initially unpassivated TiN(100) with oxygen adsorbed to an areal density of 1.4 atoms/nm², 0.71 nm² surface cell
functional: RPBE//r²SCAN+rVV10
remark: a rebuilt layer, which a real surface needn't reach
electron work function: 4.04 eV
work-function difference, modified minus unmodified surface: 1.41 eV

an adlayer of OH on Si-terminated PtSi(011) (axes b < a < c), 1.58 nm² cell
functional: rev-vdW-DF2
work function at a coverage of 0.6 per nm²: 4.99 eV
average net Bader charge on each adsorbate at 0.6 nm^-2: -0.79 e
work function at a coverage of 5.1 per nm²: 4.49 eV
average net Bader charge on each adsorbate at 5.1 nm^-2: -0.80 e

bare Mo(110) slab, inhibitor layer of trichloro(propyl)silane (bound by Si(nPr)Cl3 → SiC3H7* + 3 Cl*), surface cell area 1.54 nm², 0.7 molecules nm⁻²
functional: r²SCAN+rVV10
remark: the first product reacted further
workfunction: 4.30 eV

Me-amd-covered Ni(111), 1.32 nm² cell, Me-amd: N,N'-dimethylacetamidinate
functional: rev-vdW-DF2
work function at a coverage of 0.8 per nm²: 4.16 eV
average net Bader charge on each adsorbate at 0.8 nm^-2: -0.35 e
work function at a coverage of 1.5 per nm²: 3.45 eV
average net Bader charge on each adsorbate at 1.5 nm^-2: -0.42 e
work function at a coverage of 2.3 per nm²: 2.97 eV
average net Bader charge on each adsorbate at 2.3 nm^-2: -0.47 e

OH adlayer on the Si-terminated MoSi2(112) surface (tetragonal phase), surface cell area 1.24 nm²
functional: rev-vdW-DF2
remark: the surface itself rearranges; at best metastable in rev-vdW-DF2
work function at a coverage of 14.5 per nm²: 4.25 eV
average net Bader charge on each adsorbate at 14.5 nm^-2: -0.81 e
work function at a coverage of 19.4 per nm²: 3.88 eV
average net Bader charge on each adsorbate at 19.4 nm^-2: -0.81 e

Si-terminated CoSi2(111) with an adlayer of CH3, surface cell area 1.12 nm²
functional: rev-vdW-DF2
remark: at best metastable in rev-vdW-DF2; a forced packing, past saturation
work function at a coverage of 12.6 per nm²: 3.62 eV
average net Bader charge on each adsorbate at 12.6 nm^-2: -0.59 e

adlayer of dmap on Cu(111), 1.41 nm² cell, dmap: 1-dimethylamino-2-propoxide
functional: rev-vdW-DF2
remark: the surface itself rearranges; a forced packing, past saturation
work function at a coverage of 5.7 per nm²: 3.82 eV
average net Bader charge on each adsorbate at 5.7 nm^-2: -0.55 e

WC [P-6m2], free-standing 2.98 nm thick (0001) film, 21 atomic layers, both faces W-terminated
functional: PBEsol on rescaled r²SCAN geometries
remark: this method missed its lab check on elements' work functions
Φ: 5.03 eV

coherent epitaxial V film on W(110), overlayer coverage Θ = 1 monolayer
functional: r²SCAN+rVV10
electron work function: 4.52 eV
shortest adlayer–W(substrate) interatomic distance, first adlayer: 2.56 Å
Bader charge per atom in the first layer: 0.31 e
size of the outermost atomic layer's Hirshfeld spin moment, per atom: 0.78 μ_B
top-layer εd relative to EF: 0.64 eV

Si-terminated NiSi2(111) with an adlayer of CH3, surface cell area 1.15 nm²
functional: rev-vdW-DF2
remark: may be far too high, as forms that rebuild the surface were set aside
work function at a coverage of 10.4 per nm²: 3.72 eV
average net Bader charge on each adsorbate at 10.4 nm^-2: -0.54 e

W [No. 229], self-supporting film (orientation (100), thickness 1.11 nm), 7 ML thick
functional: DFT-r2SCAN
remark: this method missed its lab check on elements' work functions; the relaxation wasn't fully converged; magnetic here, unlike the bulk, perhaps spuriously
Φ: 4.08 eV

Al1 Ru1 [No. 221], self-supporting film (orientation (110), thickness 0.84 nm), 4 ML thick
functional: RPBE on rescaled r²SCAN geometries
remark: this method missed its lab check on elements' work functions
Φ: 4.56 eV

SiCl(ads) on δ-Ni2Si(100), Ni termination, axes chosen so that b < a < c, surface cell area 1.05 nm²
functional: rev-vdW-DF2
work function at a coverage of 8.6 per nm²: 5.38 eV
average net Bader charge on each adsorbate at 8.6 nm^-2: 0.30 e
work function at a coverage of 9.6 per nm²: 5.68 eV
average net Bader charge on each adsorbate at 9.6 nm^-2: 0.23 e
work function at a coverage of 10.5 per nm²: 5.75 eV
average net Bader charge on each adsorbate at 10.5 nm^-2: 0.23 e

Ag [No. 225], self-supporting film (orientation (110), thickness 1.16 nm), 8 ML thick
functional: RPBE on rescaled r²SCAN geometries
remark: this method missed its lab check on elements' work functions
Φ: 4.01 eV

Mo1 P1 [No. 187], self-supporting film (orientation (0001), thickness 1.11 nm), 7-atomic-layer slab with two Mo-terminated surfaces
functional: RPBE on rescaled r²SCAN geometries
remark: this method missed its lab check on elements' work functions
Φ: 3.91 eV

CO-covered Rh(111), surface cell area 1.01 nm²
functional: rev-vdW-DF2
work function at a coverage of 1.0 per nm²: 5.77 eV
average net Bader charge on each adsorbate at 1.0 nm^-2: -0.33 e
work function at a coverage of 4.0 per nm²: 6.57 eV
average net Bader charge on each adsorbate at 4.0 nm^-2: -0.29 e
work function at a coverage of 6.0 per nm²: 6.90 eV
average net Bader charge on each adsorbate at 6.0 nm^-2: -0.26 e